r2SCAN ΔSCF on r2SCAN+rVV10 geometries gives an F atom (bonded to C, and to Zr of the surface) of intact adsorbed octafluorocyclobutane on hydroxylated monoclinic ZrO2(-111) surface (4.5 bridging OH/nm²) (coverage 0.75 per nm²) (remark: its lab check passed, but had no case like this) a core-level F 1s binding energy (from the vacuum level of the adsorbate-free surface, calibrated to one measured line) of 693.95 eV.